Formula	Space group	Case	Theory	Remark	Result
AlN(10-10), with one NH2 on each top Al and one H on each top N	-	band of the bend of NH bonded to Al and Hf (mixed with the rock of NH2 bonded to Al; the lower in wavenumber of 2 such; one mode per cell) at the reacting site after the step N-H* + Hf(NMe2)4 → N-Hf(NMe2)3* + HNMe2, 0.9 nm² cell	r2SCAN+rVV10	noisy force constants; the product may have lower forms	harmonic vibrational frequency 699 cm⁻¹
α-cristobalite SiO2(101) with 4.9 single silanols per nm²	-	band of the antisymmetric C-H stretch of CH3 bonded to N (the 2nd highest in wavenumber of 3 such; one mode per cell) at the reacting site after the step O-H* + Mo(NtBu)2(NMe2)2 → O-Mo(NtBu)2(NMe2)* + HNMe2, 1.6 nm² cell	GGA-PBEsol	such values missed their lab check in r2SCAN+rVV10; the product may have lower forms	harmonic vibrational frequency 3029 cm⁻¹
silicon	-	C–Zn defect pair (C_Si–Zn_Si), charge -1, Cs but nearly C3v symmetry, local vibrational mode: the 3rd highest of 3	PBEsol at r2SCAN's lattice	-	ω_harm (64-site cell, 1 k-point) 530 cm⁻¹
tetragonal hafnium silicate	I4₁/amd	vacancy–H defect pair (V_Hf–Hᵢ), charge -3, C1 symmetry, local vibrational mode: the only one, mainly a stretch of O-H	HSE06 at r2SCAN's lattice	-	harmonic frequency 3642 cm⁻¹
beta-Ga2O3	C2/m	S on O's site next to interstitial H, charge +1, at a 3-fold site of O, C1 symmetry, local vibrational mode: the 2nd highest of 2, a bend or wag of H across its bond to O	HSE06 at r2SCAN's lattice	the structure may be metastable in r2SCAN	harmonic frequency 1009 cm⁻¹
gaseous SeO3	-	name: selenium trioxide	ωB97X-D3(BJ)	-	harmonic normal-mode frequency no. 1 of 6 counted from the lowest 289 cm⁻¹; harmonic normal-mode frequency no. 2 of 6 counted from the lowest 369 cm⁻¹; harmonic normal-mode frequency no. 3 of 6 counted from the lowest 369 cm⁻¹; harmonic normal-mode frequency no. 4 of 6 counted from the lowest 978 cm⁻¹; harmonic normal-mode frequency no. 5 of 6 counted from the lowest 1089 cm⁻¹; harmonic normal-mode frequency no. 6 of 6 counted from the lowest 1089 cm⁻¹
Ge(100)-(2×1) with coadsorbed OH and H (one pair per dimer, all OH along one edge of the dimer row)	-	band of the O-H stretch of OH bonded to Ge (4 modes per cell) at the reacting site before the step O-H* + HfCl4 → O-HfCl3* + HCl, in-plane cell area of 1.3 nm²	rev-vdW-DF2	-	harmonic band position averaged over modes with intensities as weights 3621 cm⁻¹
monoclinic hafnium oxide	P2₁/c	Sc–Si defect pair (Sc_Hf–Si_Hf), charge -1, C1 symmetry, local vibrational mode: the 2nd highest of 2, mainly a stretch of O-Si	HSE06 at r2SCAN's lattice	its lab check passed, but had no case like this; may lie within the host's longitudinal optical band	harmonic frequency 862 cm⁻¹
gaseous TiCl2Br⁺	-	singlet, cation of: bromodichlorotitanium	ωB97X-D3(BJ)	-	harmonic normal-mode frequency no. 1 of 6 counted from the lowest 94 cm⁻¹; harmonic normal-mode frequency no. 2 of 6 counted from the lowest 113 cm⁻¹; harmonic normal-mode frequency no. 3 of 6 counted from the lowest 126 cm⁻¹; harmonic normal-mode frequency no. 4 of 6 counted from the lowest 404 cm⁻¹; harmonic normal-mode frequency no. 5 of 6 counted from the lowest 546 cm⁻¹; harmonic normal-mode frequency no. 6 of 6 counted from the lowest 588 cm⁻¹
hydroxylated α-Al₂O₃(0001) (15.3 bridging OH/nm²)	-	band of the O-H stretch of OH bonded to two Al (the higher in wavenumber of 2 such; 2 modes per cell) at the reacting site before the step O-H* + Hf(MeCp)2Me(OMe) → O-Hf(MeCp)2(OMe)* + CH4, in-plane cell area of 1.4 nm²	rev-vdW-DF2	such values missed their lab check in r2SCAN+rVV10	harmonic band position averaged over modes with intensities as weights 3732 cm⁻¹
clean AlAs(110)	-	band of the bend of AsH bonded to Al and C (mixed with the skeletal bend at C bonded to As and three C; the lower in wavenumber of 2 such; one mode per cell) at the reacting site after the step AsH2C(CH3)3(g) → AsHC(CH3)3* + H* (at two bonded surface atoms (bare Al and bare As)), in-plane cell area of 1.4 nm²	r2SCAN+rVV10	the product may have lower forms	harmonic vibrational frequency 509 cm⁻¹; ν̃_harm with H replaced by ²H 382 cm⁻¹
β-Si₃N₄(0001) covered with NH₂ (6.0 nm⁻²) and NH (6.0 nm⁻²)	-	band of the rock of CH3 bonded to N (mixed with the rock of CH3 bonded to C; the higher in wavenumber of 2 such; 3 modes per cell) at the reacting site after the step N-H* + Hf(NEtMe)4 → N-Hf(NEtMe)3* + HNEtMe, in-plane cell area of 1.5 nm²	GGA-PBEsol	such values missed their lab check in r2SCAN+rVV10; the product may have lower forms	harmonic band position averaged over modes with intensities as weights 1189 cm⁻¹
cubic yttrium oxide	-	Al–vacancy defect pair (Al_Y–V_Y), charge -3, C1 symmetry, local vibrational mode: the highest of 2 found about its light atoms, mainly a stretch of O-Al	PBEsol at r2SCAN's lattice	its lab check passed, but had no case like this	harmonic frequency 719 cm⁻¹
HfZrO4	Pc	vacancy of O next to interstitial H, polar orthorhombic phase, Hf and Zr in alternate (001) planes, charge -3, at a 3-fold site of O, C1 symmetry, local vibrational mode: the 3rd highest of 3	RPBE at r2SCAN's lattice	may lie within the host's longitudinal optical band	ω_harm (96-site cell, 1 k-point) 755 cm⁻¹
molybdenite (molybdenum disulfide)	P6₃/mmc	O–vacancy defect pair (O_S–V_S), 2H polytype, at the measured lattice, charge 0, C3v symmetry, local vibrational mode: the 2nd highest of 2, 2-fold degenerate	r²SCAN	may lie within the host's longitudinal optical band	harmonic frequency 502 cm⁻¹
bixbyite In2O3	Ia-3	Si on In's site next to interstitial H, charge +2, C1 symmetry, local vibrational mode: the 5th highest of 7	r²SCAN	its lab check passed, but had no case like this	harmonic frequency 763 cm⁻¹; ω_harm (defect ²⁸Si → ³⁰Si) 755 cm⁻¹; harmonic vibrational frequency with ¹⁸O substituted for ¹⁶O at an O site 1.70 Å from the defect Si atom 757 cm⁻¹
fluorinated hexagonal La2O3(0001), with 15.0 F per nm²	-	band of the La-F stretch of F bonded to three La (one mode per cell), in-plane cell area of 1.2 nm²	rev-vdW-DF2	such values missed their lab check in r2SCAN+rVV10; one of several forms of this termination; less sure, as it couples to atoms that were held	harmonic vibrational frequency 349 cm⁻¹
4H-silicon carbide	P6₃mc	Cl–O defect pair (Cl_C–Oᵢ), 4H polytype, charge +3, C1 symmetry, local vibrational mode: the only one, an asymmetric C-O-Si stretch	r²SCAN	the structure may be metastable in r2SCAN	harmonic frequency 1192 cm⁻¹; ω_harm (¹⁶O→¹⁸O at defect O) 1156 cm⁻¹; harmonic frequency with ¹³C replacing one ¹²C atom 1.43 Å from the defect's O 1176 cm⁻¹
gaseous PH2F⁺	-	doublet, cation of: fluorophosphine	ωB97X-D3(BJ)	-	harmonic normal-mode frequency no. 1 of 6 counted from the lowest 826 cm⁻¹; harmonic normal-mode frequency no. 2 of 6 counted from the lowest 863 cm⁻¹; harmonic normal-mode frequency no. 3 of 6 counted from the lowest 1024 cm⁻¹; harmonic normal-mode frequency no. 4 of 6 counted from the lowest 1054 cm⁻¹; harmonic normal-mode frequency no. 5 of 6 counted from the lowest 2460 cm⁻¹; harmonic normal-mode frequency no. 6 of 6 counted from the lowest 2523 cm⁻¹
gaseous MoOClBr⁻	-	doublet, anion of: bromochlorooxomolybdenum	ωB97X-D3(BJ)	-	harmonic normal-mode frequency no. 1 of 6 counted from the lowest 78 cm⁻¹; harmonic normal-mode frequency no. 2 of 6 counted from the lowest 131 cm⁻¹; harmonic normal-mode frequency no. 3 of 6 counted from the lowest 176 cm⁻¹; harmonic normal-mode frequency no. 4 of 6 counted from the lowest 254 cm⁻¹; harmonic normal-mode frequency no. 5 of 6 counted from the lowest 360 cm⁻¹; harmonic normal-mode frequency no. 6 of 6 counted from the lowest 1064 cm⁻¹
wurtzite GaN	P63mc	Li on Ga's site next to interstitial Li, charge -1, Cs symmetry, local vibrational mode: the 5th highest of 9 found about its light atoms, in a phonon gap	r²SCAN	its lab check passed, but had no case like this; further local modes may be missing	harmonic frequency 472 cm⁻¹; harmonic wavenumber (⁶Li in place of ⁷Li at both of the defect's Li) 481 cm-1
monoclinic ZrO2	P21/c	La on Zr's site next to interstitial H, charge -2, C1 symmetry, local vibrational mode: the 2nd highest of 3	r²SCAN	-	harmonic frequency 1212 cm⁻¹; ω_harm (72-site cell, 1 k-point) 1229 cm⁻¹; harmonic frequency with the defect's H replaced by D 878 cm⁻¹
H-terminated Si₀.₅Ge₀.₅(100)-(2×1) (one H per dimer atom)	-	band of the torsion of CH3 bonded to N (mixed with the skeletal bend at Hf bonded to three N and Si; motion of the slab's own bonds; 4 modes per cell) at the reacting site after the step Si-H* + Hf(NMe2)4 → Si-Hf(NMe2)3* + HNMe2, in-plane cell area of 1.2 nm²	rev-vdW-DF2	one random arrangement of the alloy; the product may have lower forms	harmonic band position averaged over modes with intensities as weights 304 cm⁻¹